Simulation summary

Formula, Symmetry, Theory, Volume [Å³/atom]
Ta₂CoB₂, P4/mbm, GGA-PBE, 11.2